Computed values

| crystal | space group | system | functional | remark | result |
|---|---|---|---|---|---|
| monoclinic Li₃Ag₄Au₄ intermetallic | Cm, No. 8 | - | r²SCAN | - | N(E) within ~0.4 eV of EF 0.248 states/eV per atom; mixing energy relative to Li₃Au₈ and Li₃Ag₈ in the C2/m structure -44.39 meV atom⁻¹ |
| Ta2N | P-31m | Ba substituting for Ta, 1 in 18 | AM05 | - | N(E) within ~0.4 eV of EF 0.368 states/eV per atom |
| monoclinic Sc₃SiSe₂ | C2/c, No. 15 | neutral point defect V_Sc (site 2 of 2), periodic cell with 36 atoms | r2SCAN+D3(BJ)-ATM | - | N(E) within ~0.4 eV of EF 0.249 states/eV per atom |
| Ca2Al2O5 | Ima2 | Ta substituting for Ca, 1 in 8 | HSE06 | - | a-axis length 14.21 Å; lattice parameter b 5.378 Å; lattice parameter c 5.268 Å; average distance from the dopant site to its 7 nearest neighbors 2.313 Å; relative change in mean atomic volume -0.861 % |
| tetragonal ordered TiIn₀.₅Ga₀.₅ | P4/mmm, No. 123 | - | LDA | - | calculated bandgap 0.00 eV |
| monoclinic TiNbGe₂Si₂ | C2, No. 5 | - | r²SCAN | - | N(E) within ~0.2 eV of EF 0.276 states/eV per atom |
| Ba5RhAu2 | Pbam | neutral Au vacancy, 32-atom cell, from the pure elements | TM | doubtful: it includes the strain energy of another functional's geometry | defect formation energy 1.17 eV |
| orthorhombic gadolinium manganite | Pnma, No. 62 | (0 0 1) slab, 10.6 Å thick film | r²SCAN | not the ground state | net spin moment 2.20 μ_B/atom |
| tetragonal Ti₃MoRuCo intermetallic | P4mm, No. 99 | vanadium on the Mo site, 1 of 4 replaced | r²SCAN | - | a-axis length 3.053 Å; lattice parameter c 9.203 Å; average distance from the dopant site to its 8 nearest neighbors 2.684 Å; relative change in mean atomic volume -0.472 % |
| monoclinic MgPd₂Cu intermetallic | C2/m, No. 12 | point defect Zn_Cu, 1 of 8 replaced | LDA | doubtful: it includes the strain energy of another functional's geometry | substitution energy -0.94 eV |
| Ag2CuPS4 | I-4 | - | HSE06 | - | calculated largest eigenvalue gap in the neighborhood of the Fermi level 2.406 eV; calculated energy gap between occupied and unoccupied states 2.406 eV |
| tetragonal VNi₂Al₃ intermetallic | P4/mmm, No. 123 | (1 1 0) slab, 3.9 Å thick film | GGA-PBEsol | - | calculated bandgap 0.00 eV |
| Bi2Te3-type In2Te3 | R-3m | - | HSE06 | - | N(E) within ~0.4 eV of EF 0.219 states/eV per atom |
| hexagonal BaHfAs₂ (barium hafnium arsenide) | P6₃/mmc, No. 194 | - | r²SCAN | - | N(E) within ~0.2 eV of EF 0.141 states/eV per atom |
| monoclinic Hf₄AlGe₇ (hafnium aluminum germanide) | C2, No. 5 | - | r2SCAN+SOC | - | N(E) within ~0.4 eV of EF 0.208 states/eV per atom |
| tetragonal Fe₆CoNi₃ intermetallic | P4mm, No. 99 | - | GGA-PBEsol | - | incompressibility 201 GPa |
| chalcopyrite magnesium germanium diarsenide | - | - | vdW-DF | - | calculated largest eigenvalue gap in the neighborhood of the Fermi level 0.814 eV; calculated energy gap between occupied and unoccupied states 0.814 eV |
| defect antifluorite Li₆CoO₄ | - | point defect Mn_Li (site 2 of 2), with 4.17% manganese | HSE06 | - | calculated largest eigenvalue gap in the neighborhood of the Fermi level 1.625 eV; calculated energy gap between occupied and unoccupied states 1.376 eV; total magnetic moment per cell 16 μ_B |
| SrNiSi₂ (strontium nickel silicide) | - | (11-20) film, around 10 Å in thickness, indices relative to the ordered structure's axes, outermost Ni exchanged for Pd | HSEsol | doubtful | N(E) within ~0.2 eV of EF 0.263 states/eV per atom |
| rhombohedral BaSrPtSi (barium strontium platinum silicide) | R3m, No. 160 | (11-20) slab, 6.4 Å thick film | GGA-PBEsol | - | surface energy 0.68 J m⁻² |
| tetragonal Ta₂Nb₅ intermetallic | I4/mmm, No. 139 | (1 1 0) slab, 11.6 Å thick film | r²SCAN | - | calculated bandgap 0.00 eV |
| tetragonal AuAg₄ intermetallic | I4/mmm, No. 139 | - | EAM (force field) | - | average volume per atom 17.0 A^3/atom |
| orthorhombic Cu₂SnS₂Se | Cmc2₁, No. 36 | - | GGA-PBEsol | - | enthalpy of formation -0.33 eV/atom |
| A15 niobium-three-tin | - | point defect Ge_Nb, 1 of 24 replaced | LDA | doubtful: it includes the strain energy of another functional's geometry | substitution energy -0.03 eV |